| Formula | Space group | Theory | Remark | Energy of mixing from Sc2Si2O7 and Sc2Ge2O7 in the P21/c structure [meV/atom] |
|---|---|---|---|---|
| Sc2SiGeO7 | P21 | HSE | doubtful: it includes the strain energy of another functional's geometry | 5.000 |